Computed values

1. F on O's site in amorphous In-Ga-Zn oxide (In:Ga:Zn = 3:1:2), at an O site originally bonded to In at 2.03 Å, In at 2.05 Å, In at 2.08 Å: HSE06 hybrid DFT (remark: a learned potential made the glass; not checked against measurements; one site in one model) (1+/1-) charge transition level below the CBM -0.89 eV